Be$_2$MgAs$_2$ (P$\bar{3}$m1, No. 164)
functional: r2SCAN
D$_{calc}$: 4.02 g cm⁻³
ΔE vs. competing phases: -64 meV/atom
cohesive energy: 3.45 eV/atom

Cs$_2$TeI$_4$ (P4/mmm, No. 123)
functional: r2SCAN
electronic contribution to the dielectric constant: 3.70

elpasolite BiNaCs$_2$F$_6$
functional: an optimally tuned hybrid (PBE-based)
tuned fraction of short-range exact exchange: 41.9 %
Wannier spread Ω of the orbital used for tuning: 5.08 Å²

SnZrO$_4$ (P2/c, No. 13)
functional: r2SCAN+rVV10
mean atomic volume: 12.1 Å3/atom

RuYSi (Pnma, No. 62)
functional: r2SCAN
D$_{calc}$: 6.76 g cm⁻³
ΔE vs. competing phases: 20 meV/atom
cohesive energy: 5.89 eV/atom
electronic density of states at the Fermi level N(E$_F$): 0.76 per eV per atom

Ti$_2$InSi$_2$N$_5$ (R$\bar{3}$m, No. 166)
functional: r2SCAN+rVV10
largest principal plasma frequency: 6.50 eV
r.m.s. velocity on the Fermi surface: 8.27 10⁵ m/s
resistivity × mean free path (ρλ): 17.4 10⁻¹⁶ Ω m²
ρ$_{0λ}$ along the optimal transport axis: 11.8 10⁻¹⁶ Ω m²
signed spin polarisation of the current (majority +, minority −): 0.0 %

TaCsB$_2$O$_6$ (P$\bar{6}$2m, No. 189)
functional: r2SCAN
D$_{calc}$: 4.94 g cm⁻³
ΔE vs. competing phases: 35 meV/atom
cohesive energy: 6.56 eV/atom

Cr2SeS2 (C2/c)
functional: r2SCAN
largest atomic magnetic moment: 2.82 μ_B
net magnetization: 0.78 T
min(E$_{non}$-FM) − E$_{FM}$: 21 meV per magnetic atom

HgMg$_2$Ca$_2$ (I4/mmm, No. 139)
functional: r2SCAN
formation enthalpy: -0.07 eV/atom

GaMgY (P$\bar{6}$2m, No. 189)
functional: r2SCAN
LSPR quality factor −ε′/ε″ (λ = 633 nm): 0.09
reflectance at 633 nm: 60 %
luminous transmittance in daylight (10 nm film): 18 %
difference in reflectivity between polarization directions at a wavelength of 633 nm: 2 points

LiNbCl$_6$ (lithium hexachloroniobate) (R$\bar{3}$, No. 148), temperature: 600, doping: 21
functional: a constant relaxation time in r2SCAN with spin-orbit coupling
Seebeck coefficient at 600 K and an electron concentration of 10²¹ cm⁻³ in the constant relaxation time approximation: -174 μV K⁻¹
S (p-type, 10²¹ cm⁻³, 600 K, constant τ): 220 μV K⁻¹

YKSiS$_4$ (P2$_1$, No. 4)
functional: HSE06
computed direct band gap: 3.91 eV